Simulation summary

* a-InGaZnO4 obtained at a quenching rate of 270 K ps⁻¹, H atom (of a hydroxyl; nearest O at 0.977 and 1.98 Å; its O has Zn at 2.00 Å (which has 4 O), In at 2.16 Å (5 O), In at 2.60 Å (6 O)) at interstitial H (charge +1; as a hydroxyl; nearest metals Zn at 2.3 Å, In at 2.5 Å, Zn at 2.8 Å, In at 2.9 Å and Zn at 3.1 Å): r²SCAN (remark: such values missed their lab check, which had only other elements; a learned potential made the glass) ²H quadrupole coupling constant C_Q 0.262 MHz, η (EFG) 0.06